Computed values

tetragonal sodium mercury telluride (Na2HgTe2) (I4/mmm) | r2SCAN | electron effective mass: 0.28 electron masses